Q: What does r2SCAN+U give for Cu2Y2O5 in Pna2_1 (remark: the magnetic order is undecided)?
A: The largest atomic moment is 0.67 μB, the magnetisation is 0.00 T and the lead of parallel spins over the best other order is 0.0 meV per magnetic atom.